Calculated properties

r²SCAN+rVV10 run on (NF3)(CF4) (Cm) finished: formation energy = -1.38 eV per atom
DFT-r2SCAN run on KNa5(O2)3 (Amm2) finished: formation energy = -1.17 eV per atom
DFT-r2SCAN run on ordered W0.5Mo0.5Te2 (Cm) finished: formation energy = -0.19 eV per atom
DFT-r2SCAN run on orthorhombic NiGe finished: formation energy = -0.27 eV per atom
DFT-r2SCAN run on Ag2BeSiSe4 (Pmn21) finished: formation energy = -0.45 eV per atom
r²SCAN+rVV10 run on LiAsSe2 (Cc) finished: formation energy = -0.64 eV per atom
optB86b-vdW run on LaSb2Te5 (P4/nmm) finished: formation energy = -0.55 eV per atom
DFT-PBEsol run on Li-Ni-Be compound LiNi2Be (Fm-3m) finished: formation energy = -0.16 eV per atom